reaction Mo((CH3)3CN)2Cl2(g) → Mo(s) + 2 CH3C(CH2)CH3(g) + Cl2(g) + H2(g) + N2(g)
functional: r²SCAN+rVV10//rev-vdW-DF2
remark: this method missed its lab check, putting depositions too far uphill
ΔEel for the reaction: 5.09 eV
Gibbs reaction energy at 200 °C, all gases at 1 bar each: 1.88 eV
Gibbs reaction energy at 300 °C, all gases at 1 bar each: 1.30 eV
Gibbs reaction energy at 400 °C, all gases at 1 bar each: 0.72 eV

reaction Ru(acac)2(CO)2(g) + 2 BH3(g) → Ru(s) + 2 BH2OC(CH3)(CHC(CH3)(O))(g) + 1/4 Hacac(g) + 3/4 CO2(g), Hacac: acetylacetone (enol), acac: acetylacetonate
functional: RPBE//rev-vdW-DF2
remark: this method missed its lab check, putting depositions too far uphill
ΔEel for the reaction: -4.13 eV
Gibbs reaction energy at 200 °C, all gases at 1 bar each: -3.80 eV
Gibbs reaction energy at 300 °C, all gases at 1 bar each: -3.78 eV
Gibbs reaction energy at 400 °C, all gases at 1 bar each: -3.75 eV